Calculated properties

1. Sc<sub>2</sub>GeSe<sub>4</sub> in Fd-3m, #227: r²SCANh computed bandgap 1.4 eV
2. lanthanum diselenide in P2<sub>1</sub>/c, #14, (10-2) surface: r²SCAN+rVV10 surface formation energy 0.8 J/m2
3. YCo<sub>3</sub>Ni<sub>2</sub> in P6/mmm, #191: r2SCAN atomic volume 14 A^3/atom
4. Cs<sub>3</sub>GaO<sub>3</sub> in C2/m, #12: an optimally tuned hybrid with spin-orbit coupling computed bandgap 5.2 eV
5. Ni<sub>8</sub>CoRh<sub>15</sub>O<sub>32</sub> in P-1, #2: HSE06 ΔH<sub>f</sub> -1.1 eV/atom
6. AlB2-type hafnium diboride, (10-11) surface: BEEF-vdW, on RPBE's structures E<sub>ads</sub>(H) from BEEF-vdW -0.87 eV
7. Ag2CdSiTe2Se2 in C2: G0W0@r²SCAN (with r²SCAN's spin-orbit coupling added) computed lowest direct G₀W₀ quasiparticle gap including SOC 1.59 eV, computed G0W0+SOC direct–fundamental gap difference 0.00 eV
8. BiAl2S4 in P4/nnc: r2SCAN ΔH<sub>f</sub> -1.0 eV/atom
9. ordered Hf<sub>0.5</sub>Zr<sub>0.5</sub>O<sub>2</sub> in P-4m2, #115: a fit to the RPA's screening (on r²SCAN's bands) inverse screening length 1.50 Å⁻¹
10. Sr<sub>2</sub>La<sub>8</sub>TiSi<sub>5</sub>O<sub>26</sub> in P1, #1: r2SCAN bulk modulus B 120 GPa
11. Ag3In2 in P-3m1: r2SCAN mass per unit volume 8.71 g/cm3, formation energy ΔE<sub>cp</sub> relative to the most competing phases 24 meV/atom, energy of cohesion 2.72 eV/atom, density of states at the Fermi level 0.25 per eV per atom
12. TbH<sub>2</sub>Br in R-3m, #166: r2SCAN electron band mass 0.80 mₑ
13. Ti<sub>4</sub>InN<sub>2</sub> in Cmcm, #63, (011) surface: r2SCAN surface formation energy 1.8 J/m2
14. CuMgInTe<sub>3</sub> in I-42d, #122: the study of doping limits (r²SCAN+rVV10, against HSE06's band edges) lowest Fermi level attainable by p-type doping, referenced to the VBM 0.34 eV, n-type dopability limit below the conduction-band minimum (CBM) 0.469 eV
15. Mn<sub>2</sub>Ni in I4/mmm, #139, (105) surface: r2SCAN work function Φ 4.1 eV
16. Cu2As2O7 in C2/c, (110) surface: RPBE (remark: relaxed again to an a axis 8% longer than its try's) RPBE adsorption energy of O 3.52 eV, RPBE adsorption energy of Cl 0.89 eV, ΔE_O* − ΔE_Cl* (RPBE) 2.63 eV
17. LaNi2As2 in P4/nmm, (112) surface, slab: large: RPBE RPBE adsorption energy of C 2.48 eV, RPBE adsorption energy of O -0.20 eV, ΔE_C* − ΔE_O* (RPBE) 2.68 eV
18. Gd<sub>2</sub>Cu in I4/mmm, #139: r2SCAN largest site-resolved magnetic moment 7.36 Bohr magnetons, spontaneous magnetization 2.47 T, unsigned degree of spin polarisation at E<sub>F</sub> 10 %, ferromagnetic stabilization energy relative to the lowest competing magnetic order 31 meV per magnetic atom
19. UHfZr<sub>2</sub>C<sub>4</sub> in R3m, #160: r2SCAN shear modulus 144 GPa, modulus of elasticity in tension 352 GPa
20. nickel metavanadate in C2/c, #15: r²SCAN+U (remark: the magnetic order is undecided) largest site-resolved magnetic moment 1.70 Bohr magnetons, spontaneous magnetization 0.20 T, ferromagnetic stabilization energy relative to the lowest competing magnetic order 0.0 meV per magnetic atom
21. UGeTe<sub>4</sub> in Cmc2<sub>1</sub>, #36: r²SCAN+rVV10 exfoliation energy 26.32 meV/Å^2
22. CuBe<sub>2</sub>GaS<sub>4</sub> in I-42m, #121, Co<sub>Ga</sub>: r²SCAN, against HSE06's band edges E<sub>A</sub> − E<sub>V</sub> 1.02 eV, depth of the defect's deepest level from the nearer band edge 1.02 eV
23. MnAl<sub>2</sub>Si in P6<sub>3</sub>/mmc, #194, (11-20) surface: r2SCAN work function Φ 4.4 eV
24. BaGa2O3S in Imm2: r2SCAN mass per unit volume 4.85 g/cm3, formation energy ΔE<sub>cp</sub> relative to the most competing phases 14 meV/atom, energy of cohesion 4.93 eV/atom
25. Sr<sub>8</sub>Pt<sub>7</sub>ZrTe<sub>8</sub>O<sub>48</sub> in P312, #149: r²SCANh magnetization M 0.0 μ_B/atom
26. Cd2GeTe4 in I-4: r2SCAN ΔH<sub>f</sub> -0.3 eV/atom
27. tetragonal scheelite BVO: r²SCAN+rVV10 magnetization M 0.0 μ_B/atom
28. PbLa<sub>2</sub>Te<sub>4</sub> in I-42d, #122: r2SCAN mass per unit volume 7.07 g/cm3, formation energy ΔE<sub>cp</sub> relative to the most competing phases 41 meV/atom, energy of cohesion 4.27 eV/atom
29. Ba<sub>6</sub>NpO<sub>8</sub> in Fm-3m, #225, (111) surface: r2SCAN anion-site hydrogen adsorption energy ΔE<sub>ads</sub> 0.40 eV
30. Tl16Hg7RuTe16 in P1: r²SCAN+rVV10 (remark: the magnetic order is undecided) magnetization M 0.1 μ_B/atom
31. AgZn7Ni8O16 in R-3m: HSE06 atomic volume 10 A^3/atom
32. PbCd2Cl6 in P-31m: r2SCAN magnetization M 0.0 μ_B/atom